Within optB88-vdW//rev-vdW-DF2, dissociation of adsorbed SiH2I2 into SiHI2* and H* on Si-terminated NbSi2(10-12) bearing 7.8 CH3O per nm² (periodic surface cell of 1.53 square nanometres) (remark: the same calculation in rev-vdW-DF2 missed its lab check on clean surfaces' barriers; the barrier may be too high, as the path starts above the reactants' lowest state; the surface itself rearranges; the layer rearranges into a higher form than its reference, and a lower one may exist; the barrier may be too low, as DFT didn't follow the whole path) is found to have a saddle-point energy with respect to the gaseous reactant of 0.93 eV. the elementary step (CH3)2NNH2* → CH3N(CH2)NH2* + H* on EtCp-covered Mo(110) (2.3 EtCp nm⁻²) (periodic surface cell of 1.75 square nanometres) was studied in RPBE//rev-vdW-DF2 (remark: any barrier to entering the layer is left out), where its saddle-point energy with respect to the gaseous reactant equals 2.13 eV.